Calculated properties

Within rev-vdW-DF2//r2SCAN+rVV10, the etch step (*Ge)2(*SiH)GeH + H2O2(g) → (*Ge)(*SiH)GeH(OH) + *Ge(OH) (H2O2 breaking the Ge-Ge back bond) on Si₀.₅Ge₀.₅(100) (2×1) reconstruction with one H on each atom of the dimers (simulation cell with a 1.22 nm² cross-section parallel to the surface) (remark: r2SCAN+rVV10 missed its lab check on barriers; a higher saddle may lie on the way; a lower path may exist; a structure isn't fully relaxed; one random arrangement of the alloy; other bonds change too; the etchant has already bound at the start; the saddle may be that of another motion) is found to have an E_act relative to an intermediate state of 3.22 eV and a saddle-point energy relative to the separated reactants of 0.20 eV.

The etch step (*O)Si(OH)3 + HF(g) → *OH + SiF(OH)3(g) (HF breaking the last Si-O back bond; once the site has reacted with 2 H2O) on amorphous SiO₂ surface bearing 4.1 OH per square nanometer (Si site with initial Si-O bond lengths of 1.61, 1.61, 1.63 and 1.65 Å, cleavage of the 1.63 Å bond, 1.45 nm² surface cell) was studied in RPBE//r2SCAN+rVV10 (remark: r2SCAN+rVV10 missed its lab check on barriers; one patch of a glass that a learned potential made; one site of one small amorphous model; the surface is metastable, as it has a lower form), where its E_a (from the adsorbed state) equals 2.13 eV, its saddle-point energy relative to the separated-reactant asymptote equals 1.70 eV and its reverse barrier height measured from the adsorbed product state equals 2.24 eV.

Within RPBE//r2SCAN+rVV10, the reaction GeH4(g) + H* → GeH3* + H2(g) (exchange with a surface group; the molecule's Ge atom gives one of its own H atoms to the leaving group, and takes the surface's) at a surface Si atom on Si(001)-(2×1)-H surface (cell cross-section 2.36 nm² parallel to the surface) (remark: not checked against measurements) is found to have an E_a from the adsorbed state of 1.99 eV, a ΔE_TS with reactants at infinite separation as reference of 2.17 eV, an activation energy of the reverse reaction starting from the adsorbed products of 2.26 eV and an E_a,overall incl. desorption (largest energy increase from any state to a later one) of 2.17 eV.

Within RPBE//r2SCAN+rVV10, the reaction Ga(CH3)2* + H* → GaCH3* + CH4(g) (elimination from an adsorbed fragment; the group's CH3 leaves with the other site's H) at neighbouring atoms of two dimers in one row (Ge-Ga(CH3)2 and Ge-H) on otherwise H-covered Ge(001)-2×1 (2.56 nm² cell) (remark: not checked against measurements) is found to have a reaction barrier of 1.64 eV and an activation energy of the reverse reaction starting from the adsorbed products of 1.62 eV.

Within r2SCAN+rVV10, the reaction [C2H3O2]* + Hf(NEtMe)4 → NEtMe* + [C2H3O2]Hf(NEtMe)3 (Hf(NEtMe)4 = tetrakis(ethylmethylamido)hafnium) at a full inhibitor layer of acetic acid (bound by AcOH + NH2* → C2H3O2* + NH3; 4.3 per nm²) on NH₂/NH-terminated amorphous Si₃N₄ (4.3 NH₂/nm², 4.3 NH/nm²) (cell footprint 1.16 nm²) (remark: not checked against measurements; crowded by its periodic images; from a constrained structure, not a true saddle; its edge-sharing tetrahedra may be unusually reactive; one patch of a glass that a learned potential made; the slab has a lower form) is found to have an activation barrier relative to the adsorbed state of 2.59 eV.

Within rev-vdW-DF2//r2SCAN+rVV10, the reaction O-H* + ZrCl4 → O-ZrCl3* + HCl (first ligand exchange) on hydroxylated monoclinic HfO2(001), with 7.6 bridging OH per nm² (calculated in a cell of 1.06 square nanometers) (remark: r2SCAN+rVV10 missed its lab check on barriers; a higher saddle may lie on the way; a lower path may exist) is found to have an activation energy E_a measured from the adsorbed state of 1.14 eV, a saddle-point energy relative to the reactant asymptote of -1.35 eV, an E_a,rev (from adsorbed products) of 0.50 eV and an overall ΔE‡ including the desorption step (greatest rise from any state to any that follows it) of 1.21 eV.

Within r2SCAN+rVV10, the reaction acetone → acetone* (bound by its C and its O) on amorphous Al₂O₃ surface bearing 7.2 OH groups per nm² (cell footprint 1.11 nm²) (remark: this method missed its lab check on barriers; a lower path may exist; includes a surface proton's move; one patch of a glass that a learned potential made; the slab has a lower form) is found to have an activation barrier relative to the adsorbed state of 1.08 eV.

The reaction O-H* + O-AlCl2* → (O)2AlCl* + HCl (later ligand exchange; following O-H* + AlCl3 → O-AlCl2* + HCl; the grafted Al is bonded to one O and one OH of the surface) on amorphous InGaZnO₄ with 6.9 OH groups per square nanometer (cell cross-section 1.16 nm² parallel to the surface) was studied in HSE06-D3(BJ)//r2SCAN+rVV10 (remark: r2SCAN+rVV10 missed its lab check on barriers; may be largely strain; one patch of a glass that a learned potential made; the products lie above the transition state; the saddle covers only part of the step), where its reaction barrier equals 1.08 eV.